Q: What does HSE06+D3(BJ) give for a freestanding sheet of VSn$_3$S$_3$Se$_5$ (Pm) (2 ML) (remark: doubtful: the cells may be in different spin or electronic states, so their differences needn't come from the stated change)?
A: The largest single-site spin moment (m$_{max}$) is 1.209 μ_B.

Q: What does r2SCAN meta-GGA give for Li$_5$PbNb$_2$O$_8$ (P2) (dopants on mutually distant sites) (remark: doubtful: the cell, or its vacuum, may be too small for this result)?
A: The pair association energy (negative favors association) is -0.532 eV.

Q: What does HSE06 hybrid DFT give for a (100) surface slab of YCo$_2$BGe (film thickness ~7 Å, plane indexed on the ordered lattice, Ni replacing the outermost Co atoms)?
A: The computed electronic band gap is 0.00 eV.

Q: What does r²SCAN+SOC give for the (0001) face of Pd$_3$Cu (P6$_3$/mmc) (film 4.4 angstroms in thickness)?
A: The work function is 5.10 eV.

Task: estimate the PBEsol+DMFT result for CoNi$_3$Cu$_2$Al$_6$ (P4mm).
Answer: largest long-lived d-shell local moment in the paramagnetic state 0.291 μ_B and maximum equal-time d-shell moment 1.332 μ_B

Q: What does r²SCAN+SOC give for FrKI$_2$ (R-3m) (remark: doubtful: it includes the strain energy of another functional's geometry)?
A: The ΔH$_f$ is -1.80 eV/atom.

Q: What does SOGGA give for the (110) face of BaSr$_2$Zn (P4/mmm) (film 8.4 angstroms in thickness)?
A: The work function is 2.51 eV.

Task: estimate the OFR2 result for a neutral V$_{\mathrm{Pt}}$ center in TiPtAl (P6$_3$/mmc) (36-atom simulation cell).
Answer: density of electronic states g(E) within roughly 0.4 eV on either side of the Fermi level 0.744 states/eV per atom

Task: estimate the rev-vdW-DF2 result for Ca$_2$Pt$_3$AlSi$_4$ (C222).
Answer: density of electronic states g(E) within roughly 0.4 eV on either side of the Fermi level 0.360 states/eV per atom

Task: estimate the DFT (PBEsol) result for BaZn6Si2 (P4/mmm).
Answer: density of electronic states g(E) within roughly 0.4 eV on either side of the Fermi level 0.264 states/eV per atom

Task: estimate the r²SCAN+D4 result for a neutral V$_{\mathrm{O}}$ center (site 4 of 4) in Lu$_2$Si$_2$O$_7$ (P4$_1$2$_1$2) (44-atom supercell, referenced to the pure elements) (remark: doubtful: it includes the strain energy of another functional's geometry).
Answer: formation energy 6.26 eV

Q: What does DFT (PBEsol) give for the (100) surface of NiAuSn2 (Pmmn) (5.8 Å film) (remark: doubtful)?
A: The density of electronic states g(E) within roughly 0.2 eV on either side of the Fermi level is 0.595 states/eV per atom.

Q: What does HSE06 hybrid DFT give for CsVCl6 (C2/m)?
A: The computed lowest direct bandgap is 2.068 eV.

Q: What does rMGGAC give for the (010) surface of Li2S (Pnma) (9.4 Å film)?
A: The ionization potential (IP) is 5.41 eV.

Task: estimate the r2SCAN meta-GGA result for a Co$_{\mathrm{Cu}}$ center in CuCNS (P6$_3$mc) (sublattice concentration 1/8).
Answer: net spin magnetic moment per cell 2 μ_B and largest single-site spin moment (m$_{max}$) 1.685 μ_B

Q: What does r2SCAN meta-GGA give for the (110) surface of Ir8Ni (I4/mmm) (11.4 Å film)?
A: The density of electronic states g(E) within roughly 0.2 eV on either side of the Fermi level is 1.206 states/eV per atom.

Task: estimate the DFT (PBEsol) result for Li$_3$Hg$_2$In$_3$Se$_8$ (P-4).
Answer: mean atomic volume 26.5 Å^3/atom

Q: What does mBEEF give for the (001) face of CrSbS$_3$ (Pnma) (film 12.5 angstroms in thickness)?
A: The magnetization M is 0.60 μ_B/atom.

Q: What does MS-B86bl give for Zr$_7$ScPb$_8$ (Cm) (remark: doubtful: it includes the strain energy of another functional's geometry)?
A: The alloy formation enthalpy from the Pnma parent compounds ScPb and ZrPb is -0.374 meV atom⁻¹.

Q: What does DFT (PBEsol) give for the (11-20) face of SrCaNiZn (R3m) (film 6.3 angstroms in thickness)?
A: The work function is 3.06 eV.

Q: What does WC give for a (101) surface slab of VCr$_4$Al (approximately 8 Å thick, with W on the outermost Cr sites)?
A: The density of electronic states g(E) within roughly 0.2 eV on either side of the Fermi level is 0.855 states/eV per atom.

Q: What does MS-B86bl give for the (110) surface of Hf5In (P4/mmm) (6.6 Å film)?
A: The computed electronic band gap is 0.00 eV.

Q: What does SevenNet-l3i5 (machine-learned potential) give for NbRu$_2$Fe (P4/mmm)?
A: The frequency of the lowest Γ-point optical mode (negative values denote imaginary frequencies) is 117.2 1/cm.

Q: What does r2SCAN meta-GGA give for Hf$_2$TiNi$_4$Si$_4$ (Immm)?
A: The density of electronic states g(E) within roughly 0.4 eV on either side of the Fermi level is 0.381 states/eV per atom.